Computed values

| Crystal | Symmetry | Case | Method | Work function [eV] |
|---|---|---|---|---|
| Mn3Ru2CoAs3 | Amm2 | (010) surface, 22.0 Å film | DFT-r2SCAN | 4.22 |